First-principles data

Within r2SCAN meta-GGA, cubic vanadium platinum silicide (VPtSi) in F4̄3m, no. 216 is found to have a formation energy of -0.56 eV per atom.